Calculated properties

Q: What does transition-state theory on rev-vdW-DF2//r²SCAN+rVV10 give for the reaction O-H* + Hf(NMe2)4 → O-Hf(NMe2)3* + HNMe2 (Hf(NMe2)4 = tetrakis(dimethylamido)hafnium) at a full inhibitor layer of 2,2,6,6-tetramethyl-3,5-heptanedione (enol) (bound by Hthd + OH* → C11H19O2* + H2O; 1.4 per nm²), less one molecule per cell, on OH-terminated amorphous SiO₂ (4.1 OH nm⁻²) (1.45 nm² cell, gas at 10 Pa) (remark: not checked against measurements; one patch of a glass that a learned potential made; other bonds change too; the slab has a lower form; with estimated vibrations)?
A: The −kB d ln k_des/d(1/T) of the gaseous product at 250 °C is 1.62 eV and the decadic logarithm of the rate constant for release of the gaseous product from the surface in s⁻¹ at 250 °C is 1.2.

Task: estimate the transition-state theory on r²SCAN+rVV10 result for the reaction NH2* + BuSH → SBu* + NH3 (BuSH = butanethiol) on amino-functionalized HfO₂(001) (monoclinic phase, μ-NH₂ coverage 3.8/nm², μ-OH coverage 3.8/nm²) (1.06 nm² cell, gas at 10 Pa) (remark: not checked against measurements; the slab has a lower form).
Answer: −kB d ln k_des/d(1/T) of the gaseous product at 250 °C 0.46 eV, log10 of the attempt frequency for desorption of the volatile product in s⁻¹ at 250 °C 16.3 and decadic logarithm of the rate constant for release of the gaseous product from the surface in s⁻¹ at 250 °C 11.8

Task: estimate the transition-state theory on optB88-vdW//r²SCAN+rVV10 result for the reaction [C5H7O2]* + Mo(C6H6)2 → [C5H7O2]Mo(C6H6)* + C6H6 at a full inhibitor layer of acetylacetone (enol) (bound by Hacac + NH2* → C5H7O2* + NH3; 3.4 per nm²) on amorphous Si₃N₄, surface groups: 4.3 NH₂/nm² + 4.3 NH/nm² (1.16 nm² cell, gas at 10 Pa) (remark: not checked against measurements; its edge-sharing tetrahedra may be unusually reactive; one patch of a glass that a learned potential made; the slab has a lower form; with estimated vibrations).
Answer: −kB d ln k_des/d(1/T) of the gaseous product at 250 °C 0.54 eV and decadic logarithm of the rate constant for release of the gaseous product from the surface in s⁻¹ at 250 °C 11.2

Q: What does transition-state theory on HSE06-D3(BJ)//r²SCAN+rVV10 give for the reaction OH* + imidazole → N2C3H3* + H2O on OH-terminated amorphous Al₂O₃ (7.2 OH nm⁻²) (1.11 nm² cell, gas at 10 Pa) (remark: not checked against measurements; one patch of a glass that a learned potential made; other bonds change too; the slab has a lower form)?
A: The −kB d ln k_des/d(1/T) of the gaseous product at 250 °C is 0.85 eV and the decadic logarithm of the rate constant for release of the gaseous product from the surface in s⁻¹ at 250 °C is 8.2.